DFT results

Formula  System  Method  Remark  Result
unmodified platinum (111)  ordered monolayer of the sulfonic acid C10H5F17O3S (R-SO3H → RSO3* + ½ H2, R = 1H,1H,2H,2H-perfluorodecyl), molecules packed at 2.5 per nm², 1 to a cell  rev-vdW-DF2  not checked against measurements  monolayer formation energy per molecule from the uncoated substrate and the vapor (negative values favorable) -1.01 eV; areal reaction energy ΔE/A (uncoated surface and gas as reference, ΔE < 0 favorable) -2.5 eV/nm²; work function of the surface without the monolayer 5.99 eV
bare Au(111)  ordered monolayer of the phosphonic acid C11H26NO3P (R-PO(OH)2 → RPO3H* + ½ H2, R = 11-aminoundecyl), 4.58 molecules per nm², 1 per cell  BEEF-vdW on rev-vdW-DF2 geometries  not checked against measurements; without the herringbone reconstruction  monolayer formation energy per molecule from the uncoated substrate and the vapor (negative values favorable) -0.70 eV; work function of the surface without the monolayer 5.34 eV
pristine (110) surface of rutile GeO₂  ordered monolayer of the sulfonic acid C8H18O3S (R-SO3H → RSO3* + H*, R = octyl, H* on a surface anion), molecules packed at 4.2 per nm², 3 to a cell  BEEF-vdW on rev-vdW-DF2 geometries  not checked against measurements; sensitive to the slab's thickness; not every molecule is bonded to the surface  monolayer formation energy per molecule from the uncoated substrate and the vapor (negative values favorable) -1.71 eV
unmodified iridium (111)  ordered monolayer of the amine C12H27N (R-NH2 → RNH2*, R = dodecyl), molecules packed at 5.24 per nm², 1 to a cell  optB88-vdW on rev-vdW-DF2 geometries  not checked against measurements; a thicker slab probably binds a little more strongly  monolayer formation energy per molecule from the uncoated substrate and the vapor (negative values favorable) -2.25 eV
clean monoclinic ZrO₂(1̄11)  ordered monolayer of the phosphonic acid C11H26NO3P (R-PO(OH)2 → RPO3H* + H*, R = 11-aminoundecyl, H* on a surface anion), molecules packed at 2.25 per nm², 1 to a cell  optB88-vdW on rev-vdW-DF2 geometries  not checked against measurements; protons moved, so the layer isn't quite the equation's product  monolayer formation energy per molecule from the uncoated substrate and the vapor (negative values favorable) -4.64 eV
bare (101̄0)-oriented AlN surface  ordered monolayer of the carboxylic acid C8H8O2 (R-COOH → RCOO* + H*, R = benzyl, H* on a surface anion), molecules packed at 4.32 per nm², 2 to a cell  r2SCAN+rVV10 on rev-vdW-DF2 geometries  not checked against measurements  monolayer formation energy per molecule from the uncoated substrate and the vapor (negative values favorable) -4.64 eV
bare TiC(100)  ordered monolayer of the amine C12H27N (R-NH2 → RNH2*, R = dodecyl), 4.29 molecules per nm², 2 per cell  r2SCAN+rVV10 on rev-vdW-DF2 geometries  not checked against measurements  monolayer formation energy per molecule from the uncoated substrate and the vapor (negative values favorable) -1.81 eV; work function of the surface without the monolayer 4.55 eV
unmodified ruthenium (0001)  ordered monolayer of the phosphonic acid C18H39O3P (R-PO(OH)2 → RPO3* + H2, R = octadecyl), molecules packed at 3.17 per nm², 1 to a cell  r2SCAN+rVV10 on rev-vdW-DF2 geometries  not checked against measurements  monolayer formation energy per molecule from the uncoated substrate and the vapor (negative values favorable) -3.50 eV; work function of the surface without the monolayer 5.16 eV
Si(111), with one H on each top Si atom  ordered monolayer of the alkene C8H7F9 (Si-H* + R-CH=CH2 → Si-CH2CH2R*, R = 1H,1H,2H,2H-perfluorohexyl), 3.13 molecules per nm², 2 per cell  BEEF-vdW on rev-vdW-DF2 geometries  not checked against measurements  monolayer formation energy per molecule from the uncoated substrate and the vapor (negative values favorable) -1.67 eV
unmodified aluminum (111)  ordered monolayer of the alkyne C12H5F17 (R-C≡CH → RCC* + ½ H2, R = 1H,1H,2H,2H-perfluorodecyl), molecules packed at 2.42 per nm², 1 to a cell  BEEF-vdW on rev-vdW-DF2 geometries  not checked against measurements; a thicker slab binds a little more weakly  monolayer formation energy per molecule from the uncoated substrate and the vapor (negative values favorable) -1.21 eV
bare (100)-oriented MgO surface  ordered monolayer of the carboxylic acid C9H18O2 (R-COOH → RCOO* + H*, R = octyl, H* on a surface anion), molecules packed at 3.79 per nm², 1 to a cell  rev-vdW-DF2  not checked against measurements  monolayer formation energy per molecule from the uncoated substrate and the vapor (negative values favorable) -1.96 eV; areal reaction energy ΔE/A (uncoated surface and gas as reference, ΔE < 0 favorable) -7.4 eV/nm²
α-quartz SiO2(10-10) with 7.6 vicinal silanols per nm²  ordered monolayer of the silanetriol C12H28O3Si (O-H* + R-Si(OH)3 → O-Si(OH)2R* + H2O, R = dodecyl), molecules packed at 3.82 per nm², 1 to a cell  optB88-vdW on rev-vdW-DF2 geometries  not checked against measurements; the silanes aren't cross-linked  monolayer formation energy per molecule from the uncoated substrate and the vapor (negative values favorable) -2.08 eV
bare Ag(111)  ordered monolayer of the carboxylic acid C12H24O2 (R-COOH → RCOO* + ½ H2, R = undecyl), 5.56 molecules per nm², 2 per cell  r2SCAN+rVV10 on rev-vdW-DF2 geometries  not checked against measurements  monolayer formation energy per molecule from the uncoated substrate and the vapor (negative values favorable) -1.38 eV; work function of the surface without the monolayer 4.53 eV
pristine (110) surface of rutile SnO₂  ordered monolayer of the phosphonic acid C12H24F3O3P (R-PO(OH)2 → RPO3H* + H*, R = 12,12,12-trifluorododecyl, H* on a surface anion), molecules packed at 3.11 per nm², 2 to a cell  BEEF-vdW on rev-vdW-DF2 geometries  not checked against measurements; sensitive to the slab's thickness; a proton has passed between the heads, so the equation gives their average form  monolayer formation energy per molecule from the uncoated substrate and the vapor (negative values favorable) -3.55 eV
α-Al₂O₃(0001) (hydroxylated, 15.3 μ-OH/nm²)  ordered monolayer of the aminosilane C15H35NOSi (O-H* + R-SiMe2(NMe2) → O-SiMe2R* + HNMe2, R = 11-hydroxyundecyl), molecules packed at 2.56 per nm², 2 to a cell  r2SCAN+rVV10 on rev-vdW-DF2 geometries  not checked against measurements  monolayer formation energy per molecule from the uncoated substrate and the vapor (negative values favorable) -1.16 eV
unmodified molybdenum (110)  ordered monolayer of the sulfonic acid C10H5F17O3S (R-SO3H → RSO3* + ½ H2, R = 1H,1H,2H,2H-perfluorodecyl), molecules packed at 3.58 per nm², 1 to a cell  rev-vdW-DF2  not checked against measurements  monolayer formation energy per molecule from the uncoated substrate and the vapor (negative values favorable) -3.12 eV; areal reaction energy ΔE/A (uncoated surface and gas as reference, ΔE < 0 favorable) -11.2 eV/nm²; work function of the surface without the monolayer 4.86 eV
bare NiAl(110)  ordered monolayer of the sulfonic acid C18H38O3S (R-SO3H → RSO3* + ½ H2, R = octadecyl), 4.33 molecules per nm², 1 per cell  BEEF-vdW on rev-vdW-DF2 geometries  not checked against measurements  monolayer formation energy per molecule from the uncoated substrate and the vapor (negative values favorable) -2.92 eV; work function of the surface without the monolayer 4.93 eV
bare (101̄0)-oriented GaN surface  ordered monolayer of the phosphonic acid C11H25O3P (R-PO(OH)2 → RPO3H* + H*, R = undecyl, H* on a surface anion), molecules packed at 2.43 per nm², 2 to a cell  rev-vdW-DF2  not checked against measurements; protons moved, so the layer isn't quite the equation's product  monolayer formation energy per molecule from the uncoated substrate and the vapor (negative values favorable) -5.84 eV; areal reaction energy ΔE/A (uncoated surface and gas as reference, ΔE < 0 favorable) -14.2 eV/nm²
unmodified rhodium (111)  ordered monolayer of the alcohol C4H10O (R-OH → RO* + ½ H2, R = butyl), molecules packed at 4.02 per nm², 1 to a cell  rev-vdW-DF2  not checked against measurements  monolayer formation energy per molecule from the uncoated substrate and the vapor (negative values favorable) -0.62 eV; areal reaction energy ΔE/A (uncoated surface and gas as reference, ΔE < 0 favorable) -2.5 eV/nm²; work function of the surface without the monolayer 5.46 eV
bare (100)-oriented TiN surface  ordered monolayer of the carboxylic acid C12H24O3 (R-COOH → RCOO* + ½ H2, R = 11-hydroxyundecyl), molecules packed at 3.2 per nm², 2 to a cell  optB88-vdW on rev-vdW-DF2 geometries  not checked against measurements  monolayer formation energy per molecule from the uncoated substrate and the vapor (negative values favorable) -3.72 eV
bare (110)-oriented RuAl surface  ordered monolayer of the carboxylic acid C5H10O2 (R-COOH → RCOO* + ½ H2, R = butyl), molecules packed at 3.19 per nm², 2 to a cell  BEEF-vdW on rev-vdW-DF2 geometries  not checked against measurements; r2SCAN+rVV10's magnetism here may be an artefact  monolayer formation energy per molecule from the uncoated substrate and the vapor (negative values favorable) -1.34 eV; work function of the surface without the monolayer 4.91 eV
bare Ni(111)  ordered monolayer of the alkyne C10H18 (R-C≡CH → RCC* + ½ H2, R = octyl), 5.5 molecules per nm², 2 per cell  rev-vdW-DF2  not checked against measurements  monolayer formation energy per molecule from the uncoated substrate and the vapor (negative values favorable) -2.42 eV; areal reaction energy ΔE/A (uncoated surface and gas as reference, ΔE < 0 favorable) -13.3 eV/nm²; work function of the surface without the monolayer 5.38 eV
unmodified tantalum (110)  ordered monolayer of the phosphonic acid C6H2F5O3P (R-PO(OH)2 → RPO3H* + ½ H2, R = pentafluorophenyl), molecules packed at 4.35 per nm², 2 to a cell  r2SCAN+rVV10 on rev-vdW-DF2 geometries  not checked against measurements  monolayer formation energy per molecule from the uncoated substrate and the vapor (negative values favorable) -3.64 eV; work function of the surface without the monolayer 5.00 eV
hydroxylated monoclinic HfO₂(001) surface carrying 7.6 bridging OH per nm²  ordered monolayer of the aminosilane C22H49NSi (O-H* + R-SiMe2(NMe2) → O-SiMe2R* + HNMe2, R = octadecyl), molecules packed at 2.53 per nm², 2 to a cell  optB88-vdW on rev-vdW-DF2 geometries  not checked against measurements  monolayer formation energy per molecule from the uncoated substrate and the vapor (negative values favorable) -2.75 eV